SrMg2Zn2In2 [R-3m, No. 166], (11-20)-oriented surface, film thickness 9.2 Å
functional: r2SCAN
density of states within about 0.2 eV of the Fermi energy: 0.425 states/eV per atom

Cs2Ti2Te3Se [P1, No. 1]
functional: r2SCAN
VRH shear modulus G: 5.72 GPa
Young's modulus (Voigt–Reuss–Hill average): 14.89 GPa
largest atomic spin magnetic moment: 0.903 Bohr magnetons
CsTiTe2–CsTiSe2 mixing energy (C2/c endmembers as reference): 3.586 meV per atom
Poisson's ratio ν_H in the Hill approximation: 0.302
v_L (polycrystal): 2.208 km/s

AgSn4 [Ccce, No. 68]
functional: SCAN
density of states within about 0.4 eV of the Fermi energy: 0.411 states/eV per atom

MnFe8 [I4/mmm, No. 139]
functional: HSE06
computed bandgap: 0.00 eV

TlSe-type InGaSe2, (100)-oriented surface, film thickness 8.1 Å
functional: LDA
E_vac − E_F: 5.15 eV

Ti4MnSe8 [I-4m2, No. 119], Vac_Ti (q = 0) center, 26-atom supercell
functional: PBEsol
average displacement of first-nearest-neighbor atoms away from the defect site: 0.030 Å
maximum displacement of a host atom from its unrelaxed position: 0.178 Å

Zn5Te2SSe2 [P1, No. 1], P_Te center (site 2 of 2), x_P = 16.7%
functional: HSE06
computed maximum bandgap in the neighbourhood of the Fermi energy: 2.333 eV
computed electronic gap between occupied and empty levels: 0.000 eV

ZrRu2Si2 [I4/mmm, No. 139]
functional: MACE-MPA-0 (machine-learned potential)
remark: without LO-TO splitting
maximum zone-center phonon frequency (no LO-TO splitting): 477 cm-1

Ti2Ge [I4/mcm]
functional: SCAN+rVV10
remark: doubtful: it includes the strain energy of another functional's geometry
ΔE_f: -0.67 eV atom⁻¹

BeZnS2 [I-42d, No. 122], (110)-oriented surface, film thickness 5.4 Å
functional: r2SCAN
E_vac − E_VBM: 6.63 eV

InAl3P2As2 [Cm, No. 8], (010)-oriented surface, film thickness 4.0 Å
functional: HSE06
surface energy per unit area: 0.65 J m-2

AuAsTe [C2/m, No. 12]
functional: PBEsol
volume per atom: 24.4 Å3/atom

In8AsP2Sb5 [Cm, No. 8]
functional: HSE06
remark: doubtful: it includes the strain energy of another functional's geometry
In8P3Sb5–In8As3Sb5 mixing energy (Cm endmembers as reference): 0.293 meV per atom

In4GaAlSb6 [C2, No. 5], Si_In center (site 2 of 4), site fraction 1/12
functional: PBEsol
substitution energy E_sub: 0.75 eV

In3NSb2 [I-4m2, No. 119], (100)-oriented surface, film thickness 6.3 Å
functional: r²SCAN+D3(BJ)-ATM
surface energy per unit area: 0.53 J m-2

Pd4Ni2Ge2Si [Amm2], Ir substituting for Pd (site 1 of 3), 1 in 16
functional: HSE06
density of states within about 0.4 eV of the Fermi energy: 0.222 states/eV per atom

Y2MnAsO8 [I-4m2, No. 119]
functional: r2SCAN
net magnetization: 0.17 μB per atom

Au14AgAl [P4/mmm], neutral Ag-on-Au antisite (site 4 of 5), 32-atom cell
functional: vdW-DF
density of states within about 0.4 eV of the Fermi energy: 0.287 states/eV per atom

TiAu, slab model of the (100) surface, ~14 Å thick, outermost Au replaced by Cu
functional: SOGGA
computed bandgap: 0.00 eV

Rb2HOCl [P21/m, No. 11]
functional: SevenNet-l3i5 (machine-learned potential)
volume per atom: 26.0 Å3/atom

MgGa2GeN4 [I-42m]
functional: PBEsol+D3
computed bandgap: 2.20 eV

NiRhF6 [P312, No. 149]
functional: PBEsol
minimum optical phonon frequency ω_min at the Γ point (imaginary modes negative): 153.8 cm-1

MgGeP2 [I-42d], Ag substituting for Ge, 12.5% Ag
functional: mTASK
cell spin magnetic moment: 3.001 Bohr magnetons
largest atomic spin magnetic moment: 0.352 Bohr magnetons

ZrNiGe [Pnma, No. 62]
functional: SevenNet-l3i5 (machine-learned potential)
ΔE_f: -0.81 eV atom⁻¹